pair of bare W(110) and, as its reference, amorphous HfO₂ with 6.7 OH/nm², initial uptake of tetrakis(dimethylamido)hafnium after the inhibitor trimethoxy(propyl)silane (100 Pa; a layer with a one-molecule gap in each cell wherever it stays), precursor partial pressure 10 Pa; transition-state theory on r2SCAN+rVV10 (no better than guessing on published processes) (remark: this method missed its lab check on sticking probabilities; first steps on ideal surfaces, not a film's selectivity; one patch of a glass that a learned potential made; the limits are for a further step that takes 1 s or no time; this approach missed its lab check on selectivity); lower limit of log10 of the uptake-rate ratio W(110)/HfO₂ at 150 °C: 4.1; upper limit of the log10 uptake-rate ratio W(110)/HfO₂ at 150 °C: 11.6